Crystal & Symmetry & Case & Method & Result \\
\hline
tetragonal Pa₅N₇Te₃ & P4/nmm, #129 & element: Te & r²SCAN & field gradient Vzz at Te 7.62 10²¹ V/m²; asymmetry η of the gradient at Te 0.00 \\
orthorhombic MgSnS₂ & Pnma, #62 & - & evGW0 & calculated band gap 3.12 eV \\
cubic Re₃Si₄Te₃ & Im3̄m, #229 & - & r²SCAN+rVV10 & bulk modulus 155 GPa \\
trigonal IST & P3m1, #156 & - & r²SCAN+rVV10 & net moment 0.00 μB/atom \\